Calculated properties

| formula | symmetry | case | method | result |
|---|---|---|---|---|
| NiNdGe | Pnma | - | DFT-PBEsol | crystal density 8.31 g/cc; D(EF) 0.87 per eV per atom |
| KBaCuSnSe4 | I222 | neutral Cu vacancy, Cu-rich | DFT-r2SCAN | E_form 0.23 eV |
| AgHg3 | Cmcm | - | DFT-r2SCAN | volume per atom 23.6 Å3/atom |
| FeNi8O9 | I4/mmm | - | r²SCAN+U | largest local moment 3.42 μ_B; saturation magnetic polarisation Js 0.00 T; lowest energy among non-FM spin configurations, referenced to FM -102 meV per magnetic atom |
| HfScO2 | P-3m1 | - | DFT-r2SCAN | magnetic moment 0.00 μB per atom |
| LiY7SnSi7 | Pmmn | - | DFT-r2SCAN | crystal density 4.47 g/cc; decomposition energy (negative if stable) 22 meV atom⁻¹; cohesive energy of the solid 4.96 eV per atom; D(EF) 0.45 per eV per atom |
| AlKAs4 | Pnma | - | DFT-HSE06 | magnetic moment 0.00 μB per atom |
| Zr8NiAs4Te8 | R-3m | - | DFT-r2SCAN | E_form -1.10 eV per atom |
| NbGeAs | P4/nmm | - | DFT-r2SCAN | modulus of rigidity (G) 92 GPa; E-modulus 229 GPa |
| AlBe2Ir | Fm-3m | - | r²SCAN+rVV10 | volume per atom 10.9 Å3/atom |
| AlZnON | Pmn21 | - | DFT-HSE06 | calculated band-gap energy 3.60 eV |
| Ir8Ta | I4/mmm | - | DFT-r2SCAN | E_form -0.28 eV per atom |
| LiMg4CoF12 | P21/m | - | DFT-r2SCAN | E_form -3.38 eV per atom |
| W7Bi8Se8S18 | P3 | spin-restricted | r²SCAN+rVV10 | E_form -0.67 eV per atom |
| GaBeAsTe | R3m | (01-18) slab | DFT-r2SCAN | E_surf 0.60 J/m^2 |
| CdSe2O5 | C2/c | - | DFT-r2SCAN | clamped-ion permittivity ε∞ computed with the r2SCAN functional 3.67 |